First-principles data

Formula & Symmetry & System & Functional & Result \\
\hline
ZrTiCl8 & No. 2 & periodic 2/2 multilayer & PBE+D3(BJ) & mean distance from Zr to its 6 nearest neighbours 2.492 Å \\
Hf2Zr2CN3 & Cm & 4 + 4 superlattice & DFT (r2SCAN) & mean distance from Zr to its 6 nearest neighbours 2.308 Å; mean distance from Hf to its 6 nearest neighbours 2.275 Å \\
Zr2GeSiO8 & No. 6 & - & DFT-PBEsol & mean distance from Zr to its 6 nearest neighbours 2.067 Å \\